{"compound": "N24 Si7 Sn5 Zn12(1 1 -1) surface", "space_group": "#5", "method": "DFT (r2SCAN)", "remark": "may be polar", "surface energy per unit area [J/m^2]": 2.13}
{"compound": "Al2 Ge2 O7(1 1 -2) surface", "space_group": "#15", "method": "DFT (r2SCAN)", "surface energy per unit area [J/m^2]": 1.41}